[r2SCAN] GaPt5Zn2 [Pbam]: interband ε_2 averaged over 800–2500 nm = 44
[r2SCAN+rVV10] FHfN [Pmmn]: binding energy per atom relative to free atoms (SOC included) = 6.82 eV/atom
[r2SCAN] C15Er12Re5 [P-62m] (remark: metallic, and in good metals electrons carry most of the heat): Pugh ratio (K/G) = 1.82, longitudinal speed of sound = 4.88 km s⁻¹, transverse sound velocity = 2.75 km s⁻¹, mean acoustic wave velocity = 3.06 km s⁻¹, Debye temp. = 366 K, lower limit of lattice thermal conductivity = 0.94 W/mK
[r2SCAN] BaGd2O4 [Fd-3m]: single-crystal elastic constant C11 = 132 GPa, single-crystal elastic constant C12 = 94.5 GPa, single-crystal elastic constant C44 = 45.8 GPa
[r2SCAN] Ba6Mg23 [Fm-3m]: average Ba Bader charge = 0.95 e, average Mg Bader charge = -0.14 e
[r2SCAN] Y3Pd3InAl2 [Amm2]: colour parameter L* = 75, colour parameter a* = 0.00, CIELAB b* (+ yellow, − blue) = 2, C* = 2
[r2SCAN] CuGa2PdSr [P4/nmm]: partial DOS of Sr 4d states at E_F per eV and Sr atom = 0.50, partial DOS of Pd 4d states at E_F per eV and Pd atom = 0.39, partial DOS of Cu 3d states at E_F per eV and Cu atom = 0.11, partial DOS of Ga 4s states at E_F per eV and Ga atom = 0.050, partial DOS of Ga 4p states at E_F per eV and Ga atom = 0.58
[r2SCAN+U] Cl8NaPb2Pu [P2/m]: sodium electric field gradient (V_zz) = 0.29 ×10²¹ V/m², Na-site field-gradient asymmetry parameter = 0.16, Na quadrupolar coupling constant C_Q (absolute value) = 0.719 MHz, highest Na NQR frequency = 0.361 MHz, lead electric field gradient (V_zz) = -7.44 ×10²¹ V/m², Pb-site field-gradient asymmetry parameter = 0.41
[r2SCAN+rVV10] C16H13BF2O3 [P-1]: nearest-neighbour bond length d(C–H) = 1.08 Å, nearest-neighbour bond length d(C–O) = 1.31 Å, nearest-neighbour spacing d(C–C) = 1.37 Å, nearest-neighbour bond length d(B–F) = 1.38 Å
[r2SCAN+rVV10] La4N2TeSe2 [C2/m]: volume per atom = 28.3 Å³ per atom
[r2SCAN] B2GaMg2Pt5 [P4/mbm]: colour parameter L* = 79, colour parameter a* = -1, CIELAB b* (+ yellow, − blue) = 3, C* = 3
[r2SCAN+U] Ra2CoMoO6 [Fm-3m]: largest spin magnetic moment in an atom-centered sphere = 2.66 Bohr magnetons